Calculated properties

DFT (LDA) predicts that TiCrP (space group No. 189) has a density of states N(E) averaged over approximately EF ± 0.2 eV of 0.530 states/eV per atom.

DFT-r2SCAN predicts that a (001)-oriented MoSi2-type Ti2Zn surface (5.4 Å thick layer) has a density of states N(E) averaged over approximately EF ± 0.2 eV of 2.515 states/eV per atom.